At the MACE-MPA-0 (machine-learned potential) level, the C_N defect (site 3 of 4) in ordered MgGe₀.₅Si₀.₅N₂ (space group #7) (on 1 of 16 sublattice sites) shows a ΔE_sub of 3.16 eV.

At the DFT-LDA level, the Ga_Sc defect (site 1 of 3) in YSc₅N₆ (space group #10) (on 1 of 10 sublattice sites) (remark: doubtful: it includes the strain energy of another functional's geometry) shows a ΔE_sub of 4.63 eV.

According to DFT (PBE), the S_C defect in 211 MAX phase Zr₂AlC (on 1 of 8 sublattice sites) (remark: doubtful: it includes the strain energy of another functional's geometry) has a ΔE_sub of -0.92 eV.

At the DFT (PBEsol) level, the As_Ge defect in ordered Ge₀.₂₅Si₀.₇₅ (space group #160) (on 1 of 7 sublattice sites) (remark: doubtful: it includes the strain energy of another functional's geometry) shows a ΔE_sub of 0.37 eV.

According to PET-MAD-S 1.6 (machine-learned potential), the Cd_Sb defect in BiSbSTe₂ (space group #160) (on 1 of 7 sublattice sites) (remark: doubtful: it includes the strain energy of another functional's geometry) has a ΔE_sub of -0.79 eV.

At the WC level, the P_C defect in Si₃C (space group #115) (on 1 of 8 sublattice sites) (remark: doubtful: it includes the strain energy of another functional's geometry) shows a ΔE_sub of -1.19 eV.

At the DFT (PBEsol) level, the Sn_In defect in CdInAlO₄ (space group #160) (at a (0001) biaxial strain of +1.5% (ordered structure's axes), site fraction 1/4) shows a ΔE_sub of 0.30 eV.

At the DFT (PBEsol) level, the Cd_Ag defect in α′-Ag₃In (space group #221) (on 1 of 24 sublattice sites) (remark: doubtful) shows a ΔE_sub of 0.06 eV.

According to SevenNet-l3i5 (machine-learned potential), the C_N defect (site 3 of 3) in Sc₅InN₆ (space group #164) (on 1 of 18 sublattice sites) has a ΔE_sub of 3.01 eV.

According to PET-OMAD-S (machine-learned potential), the P_C defect (next to 1 Nb and 3 Si) in NbSiC₂ (space group #186) (on 1 of 16 sublattice sites) has a ΔE_sub of -0.12 eV.

At the PET-OMat-S (machine-learned potential) level, the Si_Al defect (site 1 of 2) in Ga₂AlAs₃ (space group #1) (on 1 of 4 sublattice sites) shows a ΔE_sub of 1.30 eV.

According to LAK, As substituting for Si (next to 4 Sn) in Sn2GeSi (space group P3m1) (1 in 8) (remark: doubtful: it includes the strain energy of another functional's geometry) has a ΔE_sub of 0.02 eV.